Crystal	Symmetry	System	Functional	Density of states within about 0.4 eV of the Fermi level [states/eV per atom]
V2Mo2Ge3Si5	Amm2	Ti substituting for V (next to 3 Ge and 7 Si), 1 in 6	DFT-LDA	0.357